First-principles data

At the rev-vdW-DF2 level, W(CO)4(ads) on Si-terminated WSi2(112), tetragonal phase shows a shortest W–Si bond length between adsorbate and surface of 2.73 angstrom, a shortest W(adsorbate)–W(surface) bond length of 3.18 angstrom, a shortest C–Si bond length between adsorbate and surface of 1.89 angstrom, a shortest C–W bond length between adsorbate and surface of 2.12 angstrom, a shortest O–Si bond length between adsorbate and surface of 1.73 angstrom and a longest W-C bond length in the adsorbate of 2.33 angstrom.